Compound & Space group & Method & Remark & Calculated band gap [eV] \\
\hline
tetragonal NiSbO4 & I41md & HSE06 hybrid DFT & - & 0.6 \\
SrTeSe2 & Pm & HSE06 hybrid DFT & - & 0.0 \\
Er5Mo2O12 & C2 & r2SCAN+U & 4f levels left out & 1.3 \\
orthorhombic Sr3SiH2 & Cmcm & HSE06 hybrid DFT & - & 0.8 \\
cubic KAg7Br12 & Im-3 & r2SCAN+rVV10 & - & 0.0 \\
rhombohedral ScIn2VO6 & R3 & HSE06 hybrid DFT & - & 2.5 \\
triclinic Mn(C3H6O)2(SCN)2 & P-1 & r2SCAN+rVV10 & - & 2.4 \\
trigonal KAgPtF6 & P-31c & HSE06 hybrid DFT & - & 4.0 \\
hexagonal Y5Sn3P & P63/mcm & HSE06 hybrid DFT & - & 0.0 \\
Ni8Rh2Ge & C2/m & HSE06 hybrid DFT & - & 0.0 \\
triclinic C12H10BrCuN6 & P-1 & HSE06 hybrid DFT & - & 2.4 \\
orthorhombic SrYCuTeSe2 & Cmcm & HSE06 hybrid DFT & - & 1.6 \\